{"formula": "GaAl6N3P4", "sg": "R3m", "xc": "hybrid DFT (HSE06)", "remark": "doubtful: the gap is so narrow that the bands may be inverted", "electron band mass [mₑ]": 0.20}
{"formula": "monoclinic SnCu10Ge", "sg": "C2/m", "xc": "DFT-PBEsol", "remark": "without LO-TO splitting", "top zone-centre optical mode [1/cm]": 244}
{"formula": "tetragonal HgAg2SiSe4", "sg": "I-42m", "xc": "DFT-PBEsol", "calculated band gap [eV]": 0.0}
{"formula": "orthorhombic AuSb", "sg": "Cmcm", "xc": "DFT (r2SCAN)", "calculated band gap [eV]": 0.0}